Calculated properties

low-density non-crystalline InGaZnO4 (mass density 4.75 g/cm³), Ga atom (neighbours O at 1.76, 1.84, 1.86 and 1.89 Å; nearest metal Ga at 2.81 Å), defect-free, quenched sample 5
functional: r2SCAN ΔSCF
remark: not checked against measurements; a learned potential made the glass
core-level Ga 2p binding-energy shift (relative to its element's mean in the defect-free film): -0.25 eV

β-gallium(III) oxide, C–H defect pair (C_{O}–H_{i}), charge -1, on the O site with 3 Ga at 1.84 to 1.94 Å, atom: Ga with 1 C at 1.94 Å and 5 O at 1.97 to 2.19 Å, 1.9 Å from the defect
functional: r2SCAN ΔSCF
remark: such values missed their lab check, which had only other elements
core-level Ga 2p binding-energy shift (relative to the same site in the perfect crystal): -1.01 eV
core-level Ga 2p binding-energy shift (relative to the mean over Ga's sites in the perfect crystal): -1.05 eV
initial-state part of the Ga 2p shift (relative to the same site in the perfect crystal): -0.75 eV
final-state (screening) part of the Ga 2p shift (relative to the same site in the perfect crystal): -0.26 eV